Simulation summary

Crystal, System, Method, Hf–O distance to the leaving group [Å], Magnitude of the imaginary wavenumber [1/cm]
third transition state for Hf–O bond cleavage in Hf(OH)3-OHf(OH)3 (HfO2 cluster model) by H3PO4 in water, "2 further explicit waters, etchant at 1 mol/L, a path on which the metal first binds the new group; at this point: H transfer", B3LYP-D4/C-PCM, 2.143, 948